| Formula | Symmetry | Case | Theory | r2SCAN-BTE phonon thermal conductivity at room temperature, maximised over all directions [W/mK] | Average LTC at room temperature excluding isotope scattering, from r2SCAN Boltzmann transport calculations [W/mK] | Four-phonon (4ph) share of scattering among the phonons responsible for heat transport at room temperature from the Peierls–Boltzmann equation in r2SCAN [%] | Phonon MFP at 50% of cumulative κL at room temperature from the Boltzmann transport equation with r2SCAN [nm] | κ_lat along the a axis at room temperature from the phonon Boltzmann equation in r2SCAN [W/mK] | Lattice thermal conductivity along the b axis at room temperature (BTE, r2SCAN) [W/mK] |
|---|---|---|---|---|---|---|---|---|---|
| strontium germanide SrGe | P212121 | temperature: 300 | DFT (r2SCAN) | 2.03 | 1.66 | 5.8 | 19.4 | 1.16 | 2.03 |